Computed values

adsorbed layer of Br atoms on Hf/N-terminated HfN(100), periodic surface cell of 1.03 square nanometres | harmonic free energies on RPBE//rev-vdW-DF2 (remark: not checked against measurements; rough, and ignores reactions) | thermodynamic equilibrium coverage (T = 200 °C, p = 10 Pa Br2) 7.8 per nm² | thermodynamic equilibrium coverage (T = 300 °C, p = 10 Pa Br2) 7.8 per nm² | thermodynamic equilibrium coverage (T = 400 °C, p = 10 Pa Br2) 7.8 per nm²
O(ads) layer on Si/Ti-terminated TiSi2(131) (C54 structure with a < b < c), periodic surface cell of 1.11 square nanometres | harmonic free energies on optB88-vdW//rev-vdW-DF2 (remark: not checked against measurements; rough, and ignores reactions; a lower bound, as no denser layer was counted) | thermodynamic equilibrium coverage (T = 200 °C, p = 10 Pa O2) 16.3 per nm² | thermodynamic equilibrium coverage (T = 300 °C, p = 10 Pa O2) 16.3 per nm² | thermodynamic equilibrium coverage (T = 400 °C, p = 10 Pa O2) 16.3 per nm²
NH3-covered Ir(111), periodic surface cell of 1.03 square nanometres | harmonic free energies on optB88-vdW//rev-vdW-DF2 (remark: rough, and ignores reactions) | thermodynamic equilibrium coverage (T = 200 °C, p = 10 Pa NH3) 1.0 per nm² | thermodynamic equilibrium coverage (T = 300 °C, p = 10 Pa NH3) 0.0 per nm² | thermodynamic equilibrium coverage (T = 400 °C, p = 10 Pa NH3) 0.0 per nm²
layer of adsorbed CO on Ni/Si-terminated NiSi(010) (lattice parameters b < a < c), periodic surface cell of 1.16 square nanometres | harmonic free energies on rev-vdW-DF2 (remark: not checked against measurements; rough, and ignores reactions) | thermodynamic equilibrium coverage (T = 200 °C, p = 10 Pa CO) 6.9 per nm² | thermodynamic equilibrium coverage (T = 300 °C, p = 10 Pa CO) 0.0 per nm² | thermodynamic equilibrium coverage (T = 400 °C, p = 10 Pa CO) 0.0 per nm²